InH₂(OH)⁺ → InH₂⁺ + OH (gas phase) by ωB97M-V//ωB97X-D3(BJ) (remark: not checked against measurements) -> dissociation energy at 0 K 0.83 eV
tetragonal (P42/nmc) ZrO₂:Mg with Mg at a cation-site fraction of 3.12% and compensating V_O at an O-site fraction of 1.56%, clamped to the polar phase's (001) plane at 0% biaxial strain, in its own lowest orientation, one quasi-random Zr31MgO63 cell by DFT-PBEsol (remark: the same calculation in r2SCAN+rVV10 missed its lab check) -> mean static permittivity (at fixed strain) 58.4, static permittivity normal to the film (at fixed strain, with its fourfold axis in the film's plane) 77.8, lowest principal static permittivity (at fixed strain) 20.0, middle principal static permittivity (at fixed strain) 71.9, highest principal static permittivity (at fixed strain) 83.2
wurtzite GaN with Hf on 12.5% of the cation sites and compensating vacancies on 4.17% of the cation sites, stress-free, one quasi-random Ga40Hf6N48 cell by DFT-r2SCAN (remark: the same calculation in r2SCAN+rVV10 missed its lab check) -> optical permittivity perpendicular to c 5.57, optical permittivity along c 5.74
a-HfO₂ with a surface OH coverage of 6.7 per nm², reaction O-H* + HfCp2Me2 → O-Hf(C5H5)2Me* + CH4 (HfCp2Me2 = bis(cyclopentadienyl)dimethylhafnium) at a full inhibitor layer of butanethiol (bound by BuSH + OH* → C4H9S* + H2O; 3.3 per nm²), less one molecule per cell,, 1.19 nm² cell, gas at 10 Pa by transition-state theory on HSE06-D3(BJ)//r2SCAN+rVV10 (remark: not checked against measurements; from a constrained structure, not a true saddle; one patch of a glass that a learned potential made; the top may be a constrained point on the way into the layer; with estimated vibrations) -> log10 of the net rate per site in s⁻¹, ignoring competing reactions (150 °C) 2.3, log10 of the net rate per site in s⁻¹, ignoring competing reactions (250 °C) 1.4, log10 of the net rate per site in s⁻¹, ignoring competing reactions (350 °C) 0.7
hydroxylated (1̄11) surface of monoclinic ZrO₂ with 4.5 bridging OH groups per nm², Mo atom (bonded to 6 C) of intact adsorbed Mo(CO)6, coverage 0.75 per nm² by HSE06 ΔSCF on r2SCAN+rVV10 geometries (remark: not checked against measurements; less sure for a transition metal in a compound) -> core-level Mo 3d5/2 binding-energy shift (relative to Mo bonded to 6 C in gaseous hexacarbonylmolybdenum) -0.57 eV
SiH₃CH₃* dissociation into SiH₂CH₃* and H* on the Si-terminated (112) surface of tetragonal MoSi₂ with 14.5 preadsorbed F atoms per nm², 1.24 nm² cell by r2SCAN+rVV10//rev-vdW-DF2 (remark: the same calculation in rev-vdW-DF2 missed its lab check on clean surfaces' barriers; the surface itself rearranges; the layer has a lower arrangement that the search missed; the layer rearranges into a higher form than its reference, and a lower one may exist; may include a further rebuilding of the surface) -> activation barrier from the adsorbed reactant 0.78 eV, reverse activation barrier from the separately adsorbed products 0.88 eV
Si (space group Fd3̄m, cubic), Si PKA, bonded to 4 Si, 144-atom cell at 0 K, kicked about 3° off [221], 19° from pointing at a bonded neighbour, on a line that passes 0.8 Å from the Si atom 2.2 Å ahead, one trajectory after a recoil of 15.7 eV by r2SCAN molecular dynamics -> distance of the struck atom from its site (at 37.65 fs) 1.67 Å, distance of the struck atom from its site (at 55.36 fs) 2.06 Å, distance of the struck atom from its site (at 86.27 fs) 2.35 Å
α-ThSi2-type LaSi₂ (space group I4₁/amd, tetragonal), averaged over orientations, single crystal with fully diffuse surfaces by PBEsol + a Boltzmann size-effect model (remark: not checked against measurements; its bulk resistivity comes from a calculation that missed its lab check) -> thin-film resistivity at 295 K (5 nm thick) 32.1 μΩ cm, thin-film resistivity at 295 K (10 nm thick) 26.0 μΩ cm, thin-film resistivity at 295 K (20 nm thick) 22.9 μΩ cm, thin-film resistivity at 295 K (50 nm thick) 21.1 μΩ cm
two-atom system of uncharged Al and Sr in free space, lowest electronic state found, classical scattering by the repulsive part of the potential, by centre-of-mass energy by scalar-relativistic PBE0 (remark: not checked against measurements) -> momentum-transfer cross section (at 100 eV) 3.96 Å², momentum-transfer cross section (at 300 eV) 2.15 Å², momentum-transfer cross section (at 1000 eV) 1.03 Å², momentum-transfer cross section (at 3000 eV) 0.474 Å²
β-Ga2O3 (space group C2/m), vacancy of Ga, charge -2, spin 1/2, on the Ga site with 4 O at a mean 1.84 Å, about Cs symmetry, nucleus: Ga with 4 O at 1.82 to 1.87 Å, 3.26 Å from the atom with the most spin, mean of 2 alike by r2SCAN on HSE06 geometries (remark: the state is in doubt; the isotropic part lacks core polarization; in a test radical the isotropic part was over 25% off the all-electron value) -> isotropic ⁶⁹Ga hyperfine coupling a -3.73 MHz, axial ⁶⁹Ga hyperfine coupling b (A∥ = a + 2b) 0.41 MHz
the reaction H2* → 2 H* on Ru(0001) precovered with 7.9 H per nm², 1.02 nm² cell by rev-vdW-DF2 -> H-H distance in the transition state (breaking bond) 1.21 Å, magnitude of the transition state's imaginary frequency (rigid slab) 779 cm-1, net Bader charge on the adsorbate in the transition state -0.12 e, zero-point correction to the forward barrier -0.09 eV
MoH2(cyclo[C(CHCH3)CHCHCHCH])(EtCp) adsorbed on Mo(110) by optB88-vdW//rev-vdW-DF2 (remark: the same calculation in rev-vdW-DF2 missed its lab check) -> formation energy (against Mo(s), CH4(g) and H2(g)) 9.36 eV
reaction Rh(acac)(cod)* → Rh(CH3C(O)CHC(CH2)O)(cod)* + H* on Rh(111), acac: acetylacetonate, cod: 1,5-cyclooctadiene by RPBE//rev-vdW-DF2 -> energy of the transition state relative to the gas-phase reactant 1.06 eV
tungstenite (WS₂) (space group P6₃/mmc, hexagonal), point defect Bi_S by r2SCAN+rVV10 with HSE06 band edges (remark: spin-orbit coupling matters here, and is left out; this method missed its lab check) -> transition level above valence band (0/-1) 0.30 eV, transition level below conduction band (0/-1) 1.28 eV
amorphous Si3N4 with 4.3 NH2 and 4.3 NH per nm², reaction N-H* + Ru(tmm)(CO)3 → N-Ru(CO)3(tmm·H)* (Ru(tmm)(CO)3 = tricarbonyl(trimethylenemethane)ruthenium) at a full inhibitor layer of acetic acid (bound by AcOH + NH2* → C2H3O2* + NH3; 4.3 per nm²), 1.16 nm² cell, gas at 10 Pa by transition-state theory on r2SCAN+rVV10 (remark: not checked against measurements; its edge-sharing tetrahedra may be unusually reactive; one patch of a glass that a learned potential made; other bonds change too; the product can fall back, so it assumes a further step that takes 1 s; the slab has a lower form; with estimated vibrations) -> log10 of the net rate per site in s⁻¹, ignoring competing reactions (150 °C) -24.6, log10 of the net rate per site in s⁻¹, ignoring competing reactions (250 °C) -22.1, log10 of the net rate per site in s⁻¹, ignoring competing reactions (350 °C) -20.7
bare TiN(100) surface, reaction [C2H3O2]* + MoOCl4 → Cl* + [C2H3O2]MoOCl3* at a full inhibitor layer of acetic acid (bound by AcOH → C2H3O2* + ½ H2; 5.6 per nm²), 1.78 nm² cell, gas at 10 Pa by transition-state theory on optB88-vdW//r2SCAN+rVV10 (remark: not checked against measurements; an unconfirmed saddle; each molecule is taken to wait as the bound ion; with estimated vibrations) -> log10 of the reverse rate constant in s⁻¹ (400 °C) 0.3